First-principles data

Mn<sub>4</sub>Ir<sub>3</sub>PtSn<sub>4</sub> (P-43m) was studied in TM (remark: not the ground state), where its ΔE<sub>f</sub> equals -0.1 eV/atom.
LaPt<sub>2</sub>ZnSi (P4/nmm) was studied in r2SCAN+SOC (remark: doubtful: it includes the strain energy of another functional's geometry), where its ΔE<sub>f</sub> equals -1.0 eV/atom.
Within PBEsol, Ti<sub>3</sub>Ru<sub>3</sub>Ni<sub>2</sub>Al<sub>2</sub> (Amm2) is found to have a ΔE<sub>f</sub> of -0.7 eV/atom.
Within HSE06, Ag2In (Pnma) (remark: doubtful: it includes the strain energy of another functional's geometry) is found to have a ΔE<sub>f</sub> of -0.1 eV/atom.
Ta3Si (I-4) was studied in optB88-vdW (remark: doubtful: it includes the strain energy of another functional's geometry), where its ΔE<sub>f</sub> equals -0.3 eV/atom. Experimentally, Ta3Si (P42/n) has a formation enthalpy of -154 kJ/mol, or -0.399 eV/atom (298 K).
Within LDA, TiMnPtAl (F-43m) (remark: doubtful: it includes the strain energy of another functional's geometry) is found to have a ΔE<sub>f</sub> of -0.7 eV/atom.
Na<sub>2</sub>Pb<sub>2</sub>S<sub>3</sub> (C2/m) was studied in r2SCAN, where its ΔE<sub>f</sub> equals -0.9 eV/atom.
CoCuAl2 (Cmme) was studied in MACE-MPA-0 (machine-learned potential), where its ΔE<sub>f</sub> equals -0.4 eV/atom.
Within r2SCAN, VNbO<sub>4</sub> (Pbcn) is found to have a ΔE<sub>f</sub> of -2.8 eV/atom.
Y<sub>2</sub>C<sub>3</sub>N<sub>6</sub> (C2/m) was studied in HSE06, where its ΔE<sub>f</sub> equals -0.8 eV/atom.
TiCu<sub>2</sub>F<sub>8</sub> (P-3m1) was studied in mBEEF, where its ΔE<sub>f</sub> equals -2.5 eV/atom.
Within PBEsol, TeSeO4 (Ima2) is found to have a ΔE<sub>f</sub> of -0.9 eV/atom.
ScCuOS (R-3m) was studied in HSE06, where its ΔE<sub>f</sub> equals -2.1 eV/atom.
Within r2SCAN, Ca2LaSbO6 (P21/c) is found to have a ΔE<sub>f</sub> of -2.9 eV/atom.
Within r2SCAN+rVV10, Sc<sub>5</sub>Pt<sub>4</sub>Zn (P4/mmm) is found to have a ΔE<sub>f</sub> of -1.1 eV/atom.
MgAg2GeO4 (I-4) was studied in TM (remark: doubtful: it includes the strain energy of another functional's geometry), where its ΔE<sub>f</sub> equals -1.4 eV/atom.
Hf<sub>2</sub>ZrIrN (Cmcm) was studied in GAM (remark: doubtful: it includes the strain energy of another functional's geometry), where its ΔE<sub>f</sub> equals -0.8 eV/atom.
Within LDA, BaSrSi (F-43m) is found to have a ΔE<sub>f</sub> of -0.4 eV/atom.
Within PET-OMat-S (machine-learned potential), LaYPt<sub>2</sub> (Amm2) is found to have a ΔE<sub>f</sub> of -1.2 eV/atom.
Ca3PdGa3Ge2 (P-62m) was studied in HSE06 (remark: doubtful: it includes the strain energy of another functional's geometry), where its ΔE<sub>f</sub> equals -0.7 eV/atom.
Within MS2, ordered Si<sub>3.5</sub>Ge<sub>2.5</sub>C (C2) (remark: doubtful: it includes the strain energy of another functional's geometry) is found to have a ΔE<sub>f</sub> of 0.1 eV/atom.
LaYAl<sub>2</sub> (P4/mmm) was studied in PBEsol, where its ΔE<sub>f</sub> equals -0.4 eV/atom.
Within r2SCAN, Cs4Sb2O5 (Cm) is found to have a ΔE<sub>f</sub> of -1.7 eV/atom.
A nanosheet of Mg<sub>2</sub>Al<sub>2</sub>S<sub>2</sub>Se<sub>3</sub> (P-3m1) (1 monolayer) was studied in r2SCAN+rVV10 (remark: doubtful: it includes the strain energy of another functional's geometry), where its ΔE<sub>f</sub> equals -1.3 eV/atom.